Calculated properties

When a sheet of MnIrCl6 (C2) (2 layers) is calculated with rev-vdW-DF2, the net magnetic moment is 0.50 μB per atom. When the (010) surface of gold silver germanide Au6Ag5Ge (C2/m) (t_film = 8.6 Å) is calculated with HSE, the work function is 4.32 eV.